Computed values

When Mg4NiIrIn2 (space group P-6m2) is calculated with r2SCAN, the electrons per atom (filled shells, In 5p) is 2.9 and the band centre from the Fermi level (filled shells, In 5p) is -2.81 eV. We ran r2SCAN on Al3InZn4La2 (space group P-4m2) and found that its electrons per atom (filled shells, In 5s) is 1.2, its band centre from the Fermi level (filled shells, In 5s) is -6.00 eV, its electrons per atom (filled shells, In 5p) is 2.6, its band centre from the Fermi level (filled shells, In 5p) is -2.99 eV, its electrons per atom (filled shells, Al 3p) is 2.7 and its band centre from the Fermi level (filled shells, Al 3p) is -2.53 eV. We ran r2SCAN+U on UTl2RbI6 (space group R3) and found that its electrons per atom (filled shells, U 5f) is 3.2, its band centre from the valence band top (filled shells, U 5f) is -0.12 eV, its electrons per atom (filled shells, I 5p) is 5.4 and its band centre from the valence band top (filled shells, I 5p) is -2.34 eV. We ran r2SCAN on La3BiO4Cl4 (space group Amm2) and found that its electrons per atom (filled shells, Bi 6p) is 1.3, its band centre from the valence band top (filled shells, Bi 6p) is -2.89 eV, its electrons per atom (filled shells, O 2p) is 4.8, its band centre from the valence band top (filled shells, O 2p) is -1.47 eV, its electrons per atom (filled shells, Cl 3p) is 5.5 and its band centre from the valence band top (filled shells, Cl 3p) is -1.80 eV. We ran r2SCAN on PtAgSbO6 (space group P-31c) and found that its electrons per atom (filled shells, Ag 4d) is 9.3, its band centre from the Fermi level (filled shells, Ag 4d) is -3.24 eV, its electrons per atom (filled shells, Pt 5d) is 7.4, its band centre from the Fermi level (filled shells, Pt 5d) is -4.37 eV, its electrons per atom (filled shells, Sb 5s) is 0.7 and its band centre from the Fermi level (filled shells, Sb 5s) is -8.32 eV. When C6H6N4O3Pb (space group P2_1/c) is calculated with r2SCAN+rVV10, the electrons per atom (filled shells, Pb 6s) is 1.9, the band centre from the valence band top (filled shells, Pb 6s) is -5.95 eV, the electrons per atom (filled shells, Pb 6p) is 0.9, the band centre from the valence band top (filled shells, Pb 6p) is -4.39 eV, the electrons per atom (filled shells, C 2p) is 2.6 and the band centre from the valence band top (filled shells, C 2p) is -5.56 eV. When CaMg5Sn6 (space group Immm) is calculated with r2SCAN, the electrons per atom (filled shells, Sn 5s) is 1.7, the band centre from the Fermi level (filled shells, Sn 5s) is -7.20 eV, the electrons per atom (filled shells, Sn 5p) is 3.3 and the band centre from the Fermi level (filled shells, Sn 5p) is -2.86 eV. When Mg5Ga2As6 (space group Pbam) is calculated with r2SCAN, the electrons per atom (filled shells, Ga 4s) is 1.1, the band centre from the Fermi level (filled shells, Ga 4s) is -7.94 eV, the electrons per atom (filled shells, Ga 4p) is 2.0, the electrons per atom (filled shells, As 4s) is 1.7, the band centre from the Fermi level (filled shells, As 4s) is -11.16 eV and the electrons per atom (filled shells, As 4p) is 4.3. When ZnPt8B2 (space group C2/m) is calculated with r2SCAN, the electrons per atom (filled shells, Pt 5d) is 9.0, the band centre from the Fermi level (filled shells, Pt 5d) is -3.43 eV, the electrons per atom (filled shells, Zn 3d) is 10, the band centre from the Fermi level (filled shells, Zn 3d) is -7.25 eV, the electrons per atom (filled shells, B 2p) is 2.4 and the band centre from the Fermi level (filled shells, B 2p) is -5.47 eV. When TlKCs2F6 (space group C2/m) is calculated with r2SCAN, the electrons per atom (filled shells, Tl 6p) is 0.6, the band centre from the valence band top (filled shells, Tl 6p) is -2.25 eV, the electrons per atom (filled shells, F 2p) is 5.7 and the band centre from the valence band top (filled shells, F 2p) is -1.00 eV. When Ag2K2SiS4 (space group Fddd) is calculated with r2SCAN, the electrons per atom (filled shells, K 3p) is 6.0, the band centre from the valence band top (filled shells, K 3p) is -13.39 eV, the electrons per atom (filled shells, Ag 4d) is 9.8, the band centre from the valence band top (filled shells, Ag 4d) is -3.22 eV, the electrons per atom (filled shells, Si 3p) is 2.2 and the electrons per atom (filled shells, S 3p) is 4.9. We ran r2SCAN on PtYbSi (space group Pnma) and found that its electrons per atom (filled shells, Yb 5d) is 2.0, its band centre from the Fermi level (filled shells, Yb 5d) is -3.86 eV, its electrons per atom (filled shells, Yb 4f) is 13.6, its band centre from the Fermi level (filled shells, Yb 4f) is -0.35 eV, its electrons per atom (filled shells, Pt 5d) is 8.9 and its band centre from the Fermi level (filled shells, Pt 5d) is -3.98 eV.